Calculated properties

La2YScO6 in P3m1
functional: SCAN
average electron effective mass: 1.30 m_0

WMoSSe3 in Cm
functional: GFN1-xTB (tight binding)
remark: doubtful
average electron effective mass: 0.83 m_0

Ba2ScNbO6 in P4/mmm
functional: r2SCAN+rVV10
average electron effective mass: 0.46 m_0

GaAl2N3 in P3m1, (0001) biaxial strain, ε = -3%
functional: PBEsol
average electron effective mass: 0.30 m_0